Simulation summary

## Cu3MoTi4 (space group P4/mmm), neutral Cu antisite on the Mo site (CuMo), 32-atom supercell, referenced to the pure elements
SevenNet-0 (machine-learned potential) results
E_f: 0.5 eV

## W6NbTa (space group P4/mmm), neutral Nb vacancy (VNb), 32-atom supercell, referenced to the pure elements
r2SCAN+SOC results
E_f: 4.4 eV

## Zn4AgLa2Ge3 (space group P-4m2), neutral Zn vacancy (VZn) (site 3 of 3), 30-atom supercell, referenced to the pure elements
PET-MAD-S 1.6 (machine-learned potential) results
E_f: 0.4 eV

## IrZr6Sb2 (space group P31m), neutral Zr interstitial (Zr_i), 27-atom supercell, referenced to the pure elements
DFT (PBEsol) results
E_f: 4.8 eV

## SnSi7C8 (space group C2), neutral C vacancy (VC) (site 3 of 4), 48-atom supercell, referenced to the pure elements
r2SCAN+D3(BJ) results
remark: doubtful: the run may have ended in a false, metastable or unconverged electronic or spin state
E_f: 5.0 eV

## ZnPt8La3 (space group Cm), neutral Pt antisite on the La site (PtLa) (next to 1 La, 12 Pt and 3 Zn), 36-atom supercell, referenced to the pure elements
DFT (PBEsol) results
E_f: 3.1 eV

## AgIr3Sr2Ge4 (space group C222), neutral Ir vacancy (VIr) (4-fold site), 30-atom supercell, referenced to the pure elements
DFT (PBEsol) results
E_f: 0.7 eV

## GaCuZr4 (space group I422), neutral Cu antisite on the Zr site (CuZr), 24-atom supercell, referenced to the pure elements
hybrid DFT (HSE06) results
remark: doubtful: it includes the strain energy of another functional's geometry
E_f: 1.4 eV

## Co5TaTi6 (space group Immm), neutral Co vacancy (VCo) (site 1 of 3), 24-atom supercell, referenced to the pure elements
SOGGA results
remark: doubtful: it includes the strain energy of another functional's geometry
E_f: 2.0 eV

## ScPd2Pb (space group Fm-3m), neutral Pb-on-Sc antisite, 32-atom cell, from the pure elements
DFT (PBEsol) results
E_f: 2.3 eV

## VW2Ta2C5 (space group I4/mmm), neutral O in an interstitial position (O_i), 50-atom supercell, referenced to the pure elements
DFT (PBEsol) results
E_f: 2.8 eV

## ZrHf2C2N (space group P-3m1), neutral Zr antisite on the Hf site (ZrHf), 24-atom supercell, referenced to the pure elements
MACE-MPA-0 (machine-learned potential) results
E_f: 0.3 eV